Calculated properties

triclinic F12MnSb2(001) slab [P-1, No. 2] by r²SCAN+rVV10 -> surface energy 0.15 J/m²
orthorhombic AsMgPSi [I2_12_12_1, No. 24] by DD-RSH-CAM with spin-orbit coupling -> computed band gap 2.00 eV
wurtzite MnO by DFT (r2SCAN) -> density 4.58 g/cm³, energy above competing phases 8 meV/atom, cohesive energy 4.94 eV/atom [lab value: MnO (Fm-3m): cohesive energy 219 kcal/mol (six-coordinate structure); MnO (rocksalt, Fm-3m): density 5.45 g/cm³]
Ni3Sn-type Al3La by DFT (r2SCAN) -> volume 22.4 Å³ per atom
Bi2MgTe4 [R-3m] by r²SCAN+rVV10 -> shear modulus 19 GPa, Young's modulus 47 GPa
rhombohedral Sn5Te6 [R-3m, No. 166] by r²SCAN+rVV10 -> bulk modulus 36 GPa
orthorhombic B2Fe [Pnma, No. 62], temperature: 300 by DFT (r2SCAN) -> lattice thermal conductivity in its best direction at 300 K by the Boltzmann equation in r2SCAN 56.94 W/(m K), mean lattice thermal conductivity with one isotope of each element at 300 K by the Boltzmann equation in r2SCAN 55.82 W/(m K), share of the heat-carrying phonons' scattering that is by four-phonon collisions at 300 K by the Boltzmann equation in r2SCAN 2.0 %, free path beyond which half of the heat is carried at 300 K by the Boltzmann equation in r2SCAN 79.5 nm, lattice thermal conductivity along a at 300 K by the Boltzmann equation in r2SCAN 50.54 W/(m K), lattice thermal conductivity along b at 300 K by the Boltzmann equation in r2SCAN 56.94 W/(m K)
monoclinic O8SnTi3(021) slab [P2, No. 3] by r²SCAN+U+rVV10 -> surface energy 1.54 J/m²
monoclinic ordered Mg0.75Zn0.25O [Cm, No. 8] by hybrid DFT (HSE06) -> computed band gap 4.32 eV
tetragonal FeGa2Mn(101) slab [P4/mmm, No. 123] by DFT (r2SCAN) -> surface energy 1.38 J/m²
tetragonal GeInMn2 [I4mm, No. 107] by DFT (r2SCAN) -> net magnetic moment 0.03 μB per atom
tetragonal NTaZr [P4/nmm, No. 129] by linear response in r²SCAN -> electron-phonon coupling λ in r2SCAN 0.52
KCu2NbS4 [Ama2] by DFT (r2SCAN) -> electronic permittivity by r2SCAN 4.96
tetragonal Pt3Rh [I4/mmm, No. 139] by DFT (r2SCAN) -> volume 15.0 Å³ per atom
triclinic Co4FeNi7 [P-1, No. 2] by DFT (r2SCAN) -> density 9.09 g/cm³, energy above competing phases 31 meV/atom, cohesive energy 4.71 eV/atom, states at Fermi level 0.79 per eV per atom
hexagonal N6TiZr5(11-22) slab [P6_3/mcm, No. 193] by DFT (r2SCAN) -> work function 3.61 eV
cubic O8Sr6Zr [Fm-3m, No. 225] by DFT (r2SCAN) -> formation energy -3.16 eV per atom
rhombohedral F6NiRh [R-3, No. 148] by r²SCAN+U -> computed least direct gap 0.47 eV
tetragonal BaCdFP [P4/nmm, No. 129] by r²SCAN+rVV10 -> volume 22.1 Å³ per atom
cubic Co4MnTa(110) slab [F-43m, No. 216] by DFT (r2SCAN) -> surface energy 2.73 J/m²
hexagonal AlCOY [P6_3mc, No. 186] by AFQMC on the volume (with the RPA's size correction) -> bulk modulus by AFQMC 165 GPa, volume by AFQMC 13.39 Å³ per atom, correction by AFQMC to the volume 0.1 %
tetragonal CoFe4 [I4/mmm, No. 139] by DFT (r2SCAN) -> shear modulus 94 GPa, Young's modulus 242 GPa
tetragonal Co2Ga3Mn [P4/mmm, No. 123] by DFT (r2SCAN) -> bulk modulus 129 GPa
Li2SnF6 [P-31m] by DFT (r2SCAN) -> formation energy -2.99 eV per atom
orthorhombic BaMn2O4 [Pbcn, No. 60] by r²SCAN+U -> volume 14.2 Å³ per atom
Li6Sn2O7 [P-1] by hybrid DFT (HSE06) -> computed band gap 4.63 eV
tetragonal CoIn5Tm [P4/mmm, No. 123] by DFT (r2SCAN) (remark: 4f moments left out) -> net magnetic moment 0.00 μB per atom
tetragonal BaLa2N6Ta2(001) slab [I4/mmm, No. 139] by DFT (r2SCAN) -> surface energy 0.90 J/m²
hexagonal ReSiTi(20-21) slab [P-62m, No. 189] by DFT (r2SCAN) -> surface energy 2.88 J/m²
G-phase Al16Co7Zr6 by DFT-PBEsol -> volume 14.7 Å³ per atom
cubic BiLiPd2 [Fm-3m, No. 225] by r²SCAN+rVV10 -> shear modulus 17 GPa, Young's modulus 49 GPa
triclinic CuO6V2 [P-1, No. 2] by spin-polarised G0W0@HSE06 (with r²SCAN+U's spin-orbit coupling added) -> splitting of the conduction edge between the spins by G0W0 from HSE06 with spin-orbit coupling 0.00 eV, band gap by G0W0 from HSE06 with spin-orbit coupling 4.18 eV, margin from the conduction edge up to the lowest empty d level by G0W0 from HSE06 with spin-orbit coupling 0.00 eV